Calculations on tetragonal CaScGe (P4/nmm) with r²SCAN yield a reflectivity for light of wavelength 450 nm of 44 %, a reflectivity for light of wavelength 550 nm of 42 %, a reflectivity for light of wavelength 633 nm of 47 % and a reflectivity for light of wavelength 650 nm of 46 %. With r²SCAN, we obtain for rhombohedral ZnIn₂SnF₆ (R3̄) a linear pressure coefficient of E_g of -69.1 meV/GPa, a calculated change in band gap per unit volumetric strain of 3.27 eV, a calculated derivative of the smallest direct gap with respect to ln V of 2.67 eV and a bulk modulus under hydrostatic loading of 47.3 GPa. Calculations on orthorhombic La₂GeB₂O₈ (Pbcn) with r²SCAN yield an elastic constant C44 of 65.9 GPa, an elastic constant C55 of 60.7 GPa and an elastic constant C66 of 69.4 GPa. With r²SCAN, we obtain for Ba2Zn3Al4Si (P-4m2) a distance between the nearest aluminum and silicon atoms of 2.63 Å, a distance between the nearest zinc and aluminum atoms of 2.63 Å and a distance between the nearest barium and aluminum atoms of 3.42 Å. With r²SCAN, we obtain for rhombohedral Y₂Pd₂Zn₁₅ (R3̄m) a free-carrier plasma energy without interband screening of 4.42 eV, an unscreened plasma energy (minimum over polarisation directions) of 3.90 eV, a lowest plasmon energy ħω_pl of 12.53 eV, a Q_LSP (−ε′/ε″) at 633 nm of 0.55, a solar energy absorption of an opaque layer of 32 % and a T_vis of a 10 nm film of 28 %. Calculations on tetragonal Rh₂NbIn (P4/mmm) with r²SCAN yield a reflectivity for light of wavelength 450 nm of 55 %, a reflectivity for light of wavelength 550 nm of 56 %, a reflectivity for light of wavelength 633 nm of 61 % and a reflectivity for light of wavelength 650 nm of 61 %. With r²SCAN, we obtain for monoclinic Ca₃Cu₄Ga₂ (C2/m) an elastic constant C44 of 45.6 GPa, an elastic constant C55 of 19.0 GPa, an elastic constant C66 of 23.7 GPa, an elastic constant C15 of -12.2 GPa, an elastic constant C25 of 8.2 GPa and an elastic constant C35 of 9.5 GPa. With r2SCAN+rVV10 shifted to the HSE06 gap, we obtain for tetragonal FrNa₂AsS₄ (I4̄2m) a refractive index at 589 nm (E ⊥ c) of 2.04 and a c-axis refractive index at 589 nm of 2.02.